Hg5Ac2 (Ibam, orthorhombic) | r2SCAN, from the optical spectrum | ω_p,intra: 3.12 eV
Zn5Ca (P6/mmm, hexagonal) | r2SCAN | volume: 17.0 Å³/atom
Mg6SiO8 (Fm-3m, cubic), (211) facet | r2SCAN | surface energy γ: 2.26 J/m2
TaAgK2Te4 (Fddd, orthorhombic) | strained cells' levels (r2SCAN, without spin-orbit coupling) | electron deformation potential: 0.7 eV